Simulation summary

crystal, system, theory, remark, result
amorphous In-Zn-O with In:Zn = 2:1, "Zn atom (neighbours O at 1.97, 2.00 and 2.03 Å; H at 1.62 Å; nearest metal Zn at 2.70 Å; 1.62 Å from the defect) at an O vacancy holding one H (charge -1; as H on metal; the missing O was bonded to 2 In and 2 Zn; nearest metals Zn at 2.1 Å, Zn at 2.2 Å, In at 2.5 Å, In at 2.5 Å and In at 3.2 Å)", LAK on r2SCAN geometries, "such values missed their lab check; a learned potential made the glass; the structure isn't a minimum in HSE06; it may ionize in a larger cell; metals trap two of the electrons, and in HSE06 such forms are almost never as stable as charge +1; includes a lasting rearrangement of the glass", quadrupole coupling C_Q of ⁶⁷Zn -18.8 MHz; field-gradient asymmetry η 0.60
amorphous Ga2O3, "O atom (bonded to 3 Ga at 1.85 to 2.00 Å) (the higher in coupling of 2 such), defect-free, quenched sample 5", r2SCAN meta-GGA, such values missed their lab check; a learned potential made the glass, quadrupole coupling C_Q of ¹⁷O 6.26 MHz; field-gradient asymmetry η 0.14
the reaction AlH(CH3)2* → AlH(CH3)* + CH3* on Al/Ni-terminated NiAl(110) precovered with 7.5 Cl per nm², 0.94 nm² cell, rev-vdW-DF2, "this method missed its lab check on clean surfaces' barriers; the layer rearranges into a higher form than its reference, and a lower one may exist", activation barrier from the adsorbed reactant 0.36 eV
Si(OEt)4 adsorbed on bare Ti(0001), associative (non-dissociative) adsorption at 0.84 nm⁻², r2SCAN+rVV10, "the slab's magnetism is unchecked; the slab's magnetism is probably much exaggerated; at best metastable, as a reacted form is lower in r2SCAN+rVV10", shortest bond from adsorbate O to surface Ti 2.08 Å; largest change in Si-O bond length on adsorption 0.103 Å; largest change in C-O bond length on adsorption 0.028 Å
a single Hf adatom at a B step (with a triangular microfacet) of Ir(111), -, transition-state theory on PBEsol with r2SCAN+rVV10's prefactor, the same calculation in r2SCAN+rVV10 missed its lab check on barriers, rate per path of hopping on the terrace (25 °C) 190000 s⁻¹; rate per path of hopping on the terrace (100 °C) 4.9e+06 s⁻¹; rate per path of hopping on the terrace (250 °C) 2e+08 s⁻¹; rate per path of hopping on the terrace (400 °C) 1.6e+09 s⁻¹
solid Fe(C5H4SiMe3)2 (C5H4SiMe3 has SMILES C[Si](C)(C)c1cc[cH-]c1), "molecular crystal, space group P21/c, 2 formula units per primitive cell", rev-vdW-DF2, "this method missed its lab check on differences between like compounds; melting and decomposition are ignored; this method overstates metal-organics' vapor pressures, on average over tenfold; this functional's sublimation energies depend on the pseudopotentials", log10 of the vapor pressure in Pa (25 °C) -1.7; log10 of the vapor pressure in Pa (50 °C) -0.2; log10 of the vapor pressure in Pa (100 °C) 2.2; log10 of the vapor pressure in Pa (150 °C) 4.1; sublimation temperature at a vapor pressure of 1 Torr 370 K
SiO2 on 4H-SiC(1-100), Si atom (bonded to 3 O at 1.63 to 1.64 Å; 1.5 Å from the defect's centre; 4.1 Å into the amorphous SiO2 from the interface) at an O vacancy (charge 0; 4.6 Å into the amorphous SiO2 from the interface) in a stack, HSE06 ΔSCF, atoms' shifts narrowly missed their lab check; one small model of the interface; the frozen core made Si's shifts 12% too large in test molecules; includes this model's interface dipole, core-level Si 2p binding-energy shift (relative to the mean line inside the 4H-SiC without the defect) 1.87 eV
bare α-Al2O3(1-102), "etch step (*Cl)2(*O)2AlCl → the surface without it + AlCl3(g) (AlCl3 leaving; once the site has reacted with 3 HCl), 1.22 nm² cell", HSE06-D3(BJ)//r2SCAN+rVV10, -, "computed gap of the thin slab with its surface states (before the step) 5.80 eV; highest occupied level of the slab (before the step, relative to vacuum) -8.13 eV; lowest unoccupied level of the slab (before the step, relative to vacuum) -2.33 eV"